Calculated properties

With r2SCAN+rVV10 on rescaled PBEsol geometries, we obtain for the Sb impurity on the (110) surface of Mo in Im-3m (non-reconstructed (5 4 -1) slab, steps ∥ [1-11], 11.5 Å terraces, 8.1 Å of step per Sb atom, E = 0 for Sb occupying a first-layer Mo lattice site at the terrace center) (remark: not checked against measurements) a relative energy of the solute on a step-edge Mo lattice site of -0.55 eV, an E_site (solute adatom attached to the step, μ_Mo = E_bulk per atom) of -0.40 eV and a relative energy of the adatom-on-terrace configuration (additional Mo atom taken at the bulk energy per atom) of 0.22 eV.
Calculations on Co substituting for La (Co_La) in A-type La2O3 (charge +3, spin 5/2, about Cs symmetry, nucleus: La with 7 O at 2.34 to 2.72 Å, 3.99 Å from the atom with the most spin, mean of 2 alike) with r2SCAN on HSE06 geometries (remark: a lower, rearranged state exists) yield an atomic spin population (Voronoi partitioning) of 0.006 electrons.
Calculations on solute Ni atoms in Pd2Si in P-62m (Δμi ≤ 0 and vacancy E_f ≥ 0 as the only bounds on the rich limits, no limits from other compounds) with RPBE on r2SCAN geometries (remark: not checked against measurements; this route is in doubt) yield an activation energy for interstitial diffusion at equilibrium under Pd-rich conditions, referenced to the most stable site of 1.99 eV and an activation energy for interstitial diffusion at equilibrium under Si-rich conditions, referenced to the most stable site of 2.61 eV.
Calculations on one impact of a neutral 5 eV H atom on bare (100)-oriented TiN surface (0° (normal) incidence, 1.08 Å from N at the surface top and 1.12 Å from Ti 0.2 Å below the top, 0 K, depth below the topmost host atom, negative for positions above it) with r2SCAN molecular dynamics (remark: the total energy wasn't well conserved; one trajectory, not a mean; leaves out the loss to the electrons, which may be larger) yield a potential energy change at 71.2 fs of 0.46 eV.
With r2SCAN ΔSCF on HSE06 geometries, we obtain for a Si atom (bonded to 4 C at 1.87 to 1.93 Å; 3.0 Å from the defect's centre; 3.8 Å into the 4H-SiC from the interface) at a Si vacancy (charge +1; spin moment 1 μB; 2.2 Å into the 4H-SiC from the interface) in a stack of SiO2/4H-SiC(11-20) interface (remark: atoms' shifts narrowly missed their lab check; one small model of the interface; the mean of any spin-split line; includes a wider rearrangement of the stack; atoms move off their sites; the frozen core made Si's shifts 12% too large in test molecules) a defect-induced shift in the Si 2p binding energy of the same atom of 0.49 eV.
With r2SCAN with half a core hole, we obtain for an O atom (neighbours Ga at 1.79 Å (which has 3 O), Ga at 1.87 Å (4 O), Zn at 2.01 Å (4 O); 3.62 Å from the defect) at an O vacancy (charge +2; the missing O was bonded to 1 In, 1 Ga and 1 Zn; nearest metals In at 2.1 Å, Zn at 2.3 Å, Ga at 2.6 Å, Ga at 3.7 Å and Ga at 3.9 Å) in amorphous In-Ga-Zn oxide (In:Ga:Zn = 1:2:1) (1 eV broadening, energy scale calibrated to ZnO's measured peak) (remark: not checked against measurements; a learned potential made the glass) a cross section at the 1st of 4 maxima in the O K-edge NEXAFS spectrum of 0.97 Mb, a maximum cross-section σ_max of O K-edge absorption peak 2 of 4 of 0.99 Mb, an O K-edge XAS peak height (absolute cross section, 3rd of 4 peaks) of 1.04 Mb and an O K-edge NEXAFS peak height (absolute cross section, 4th of 4 peaks) of 0.71 Mb.
With PBEsol, we obtain for cobalt at the coincidence-lattice interface of molybdenum (110) with the nitrogen-terminated (0001) face of WC-type TaN (area per solute 1.05 nm², supercell with 15:14 surface cells, rotation angle 0.4°, in-plane strains in TaN of 1.4% and -0.7%) (remark: not checked against measurements; an idealized interface, with no sites tried inside the TaN) a ΔE_seg for the most stable segregation site, bulk Mo substitutional reference (negative = attractive) of -0.45 eV.
With r2SCAN+rVV10, we obtain for a single Mo adatom on two layers of pseudomorphic Pd on Cu(100) (remark: this method missed its lab check on metal adatoms; a lower site may have been missed; the adatom is partly embedded, or the surface buckles under it; probably depends on the cell's size; functionals disagree on its spin; the added element's arrangement is assumed) an Eb of the adatom relative to the free atom (negative = bound) of -5.884 eV.
Calculations on the etch step (*Ge)2(*GeH)GeI + HI(g) → (*Ge)2GeI2 + *GeH2 (HI breaking the Ge-Ge dimer bond) on H-terminated Ge(100)-(2×1) (one H per dimer atom) (in-plane cell area of 1.28 nm²) with r2SCAN+rVV10 yield a final-state length of the newly formed Ge–I bond of 2.57 angstrom and a final-state length of the newly formed Ge–H bond of 1.52 angstrom.
Calculations on one He atom in vitreous As2Se3 (saddle-point configuration at one amorphous cell's bottleneck, nearest atom 2.32 Å from the bottleneck center in the gas-free matrix, minimum penetrant–matrix distance He–As 2.68 Å) with r2SCAN+rVV10 (remark: a learned potential made the glass) yield a guest harm. vib. freq. (highest, glass fixed) of 380 cm⁻¹ and a 2nd highest harmonic frequency from the guest-only partial Hessian of 300 cm⁻¹.
With r2SCAN, we obtain for an O atom (bonded to 1 Ga and 3 Zn; 3.75 Å from the defect) at interstitial H (charge -1; as a hydroxyl; nearest metals Zn at 2.4 Å, Ga at 2.4 Å, Zn at 2.4 Å, Zn at 2.6 Å and Ga at 3.2 Å) in gallium zinc oxide (amorphous, 1 Ga per 1 Zn) (remark: not checked against measurements; a learned potential made the glass; metals trap two of the electrons; includes a lasting rearrangement of the glass; without the cell's charged background, about 0.2 eV higher per unit of positive charge; with the core hole its sign may differ) an initial-state O 1s core-level shift (CLS) from the mean O binding energy in the defect-free film of -0.07 eV and an initial-state ΔBE(O 1s) vs. the same atom without the defect of -0.09 eV.
With TASK on r2SCAN+rVV10 geometries, we obtain for a shorted capacitor of tetragonal (P4mm) PbZr0.5Ti0.5O3 (001) between TiC(001) electrodes (17 cation planes thick, ending in PbO, ordered alloy, rock-salt TiC strained to fit the film, abrupt single-domain model) (remark: the same calculation in HSE06 missed its lab check; the electrode is strained by up to 7.7%; a band edge is near the Fermi level in r2SCAN+rVV10, so carriers may spill into the film) an electron barrier height for polarization directed away from the interface of 1.76 eV, an EC − EF at the interface that the polarisation points towards of 0.04 eV, a hole SBH at the interface on the tail side of the polarization vector of 1.67 eV and a p-type SBH (polarization into the interface) of 3.39 eV.
With LAK on r2SCAN geometries, we obtain for InGaZnO4 (R3m) with Sc on 11.1% of the Zn sites (1.4×10²¹ cm⁻³) (crystal with Ga and Zn in separate layers, periodic array of neutral dopants, at the undoped r2SCAN lattice, no spin-orbit coupling) (remark: the same calculation in HSE06 missed its lab check) a Moss–Burstein shift from rigid-band filling of the pure host to the same electron concentration of 1.323 eV, an electron effective mass from the plasma frequency (undoped host, rigid bands, same n) of 0.466 m_e and a bare plasma energy for the same number of electrons in the rigid bands of the undoped host of 2.01 eV.
With optB88-vdW//rev-vdW-DF2, we obtain for the reaction SiHCl3* → SiHCl2* + Cl* on Si-terminated PtSi(011) (axes b < a < c) precovered with 3.8 CH2CHCH2 per nm² (A = 1.58 nm²) (remark: the same calculation in rev-vdW-DF2 missed its lab check on clean surfaces' barriers; the barrier may be too high, as the path starts above the reactants' lowest state; the layer rearranges into a higher form than its reference, and a lower one may exist; DFT didn't follow the whole path) a barrier height from the adsorbed reactant to the transition state of 1.40 eV, a transition-state energy relative to the separately adsorbed products of 2.45 eV and an apparent activation energy relative to the gas-phase reactant of 0.80 eV.
Calculations on a C atom (in CH3In; bonded to 3 H and In) of the adsorbed product of the step O-H* + O-InMe2* → (O)2InMe* + CH4 (earlier: InMe3 binds at O-H and loses Me as CH4) on α-Al2O3 (0001) (hydroxylated, bridging OH: 15.3 nm⁻²) (adsorbed at an areal density of 0.73/nm²) with r2SCAN on r2SCAN+rVV10 geometries (remark: the product may have lower forms) yield a Bader charge on C in the ground state of -0.30 e, an atoms-in-molecules (AIM) charge on C with the core vacancy present and its charge counted of -1.17 e and a ΔN_Bader of the adsorbate (core-hole state minus ground state, overestimates charge transfer) of 0.23.
Calculations on hydrogen-occupied oxygen vacancy (one H) in a-In-Sn-Zn-O, metal atomic ratio In:Sn:Zn = 4:1:1 with HISS (remark: a learned potential made the glass; not checked against measurements; in r2SCAN it would probably ionise first at some sites) yield a σ(Ea,min) over sites for a single metal-to-metal H hop, q = +1 of 0.67 eV and a SD over sites of the lowest one-hop barrier from H on a metal to a hydroxyl, charge state +1 of 0.41 eV.